Crystal; Symmetry; System; Theory; Strong optical absorption onset E_onset at 10 μm⁻¹ [eV]; Spectral reflectance at 589 nm [%]; n(589 nm); k at 589 nm; n(193 nm); k at 193 nm; measured
pyrochlore Pt₂Lu₂O₇; -; -2.4% biaxial strain in the (111) plane; DFT-PBEsol; 2.898; 26.20; 3.095; 0.070; 1.974; 1.357; -
AlCu₂BS₄; P1, no. 1; -; DFT-PBEsol; 2.302; 29.29; 3.330; 0.293; 2.416; 1.964; -
Li₈TeSe₃O₁₆; P2, no. 3; -; GW (G0W0 from r²SCAN); 5.861; 7.669; 1.766; 0.000; 1.994; 0.591; -
Ag₃GeF₇; R3m, no. 160; on the lattice of Ag3TiF7; BEEF-vdW; 3.396; 9.517; 1.882; 0.117; 1.763; 0.355; -
silver disilicate; P2/c, no. 13; +1.5% uniaxial strain along [010]; r²SCAN0; 3.701; 12.60; 2.100; 0.000; 2.110; 0.695; -
barium strontium oxide BaSrO₄; C2/m, no. 12; at 12 GPa; evGW@r²SCAN; 8.999; 8.772; 1.842; 0.000; 2.089; 0.017; -
magnesium zinc sulfide MgZn₅S₆; C222, no. 21; -2% uniaxial strain along [001]; DFT-PBEsol; 3.701; 20.93; 2.686; 0.003; 2.285; 2.159; -
Ag3PO4; P-43m; -; MS0; 3.864; 12.10; 2.039; 0.207; 1.928; 0.630; Ag3PO4 (cubic, H2_1 type): refractive index 1.975 (at 589 nm)
NaBrF2; R-3m; -3.6% biaxial strain in the (0001) plane, other dimensions held; hybrid DFT (HSE06); 6.725; 5.063; 1.581; 0.000; 1.994; 0.027; -
Ba2ScBiSn2O9; Cmmm; on the lattice of Ba2ScBiPb2O9; hybrid DFT (HSE06); 3.750; 15.66; 2.309; 0.000; 1.678; 0.852; -
Ag₃K₃SbAs; R3m, no. 160; at 6 GPa; HISS; 2.251; 32.74; 3.640; 0.343; 1.426; 1.471; -
NaKPo; P4/nmm, no. 129; -; Hartree-Fock; 7.170; 7.047; 1.723; 0.000; 2.055; 0.000; -
TiSHI; R3m, no. 160; -; r²SCAN+D3(BJ); 1.544; 35.48; 3.859; 0.561; 1.439; 1.263; -
CsKCa2Sb2; P4mm; -; TPSS; 2.118; 31.75; 3.520; 0.448; 0.891; 1.106; -
vanadium selenide V₂Se₅; Pmmn, no. 59; -; r²SCAN+D3(BJ); 0.749; 38.94; 3.457; 1.667; 0.997; 0.983; -
ZrSeTe; I2₁2₁2₁, no. 24; -; TPSS; 1.784; 33.70; 3.593; 0.762; 1.389; 1.171; -